Calculated properties

Task: estimate the r2SCAN+rVV10 result for tetragonal GaMgLiTe3 [#122].
Answer: magnetic moment per atom 0.00 μB/atom

Task: estimate the r2SCAN result for Ag2O [Fd-3m].
Answer: theoretical energy band gap 1.12 eV
When Ag2O (Pn-3m) is measured, the band gap is 1.2 eV (approximate value).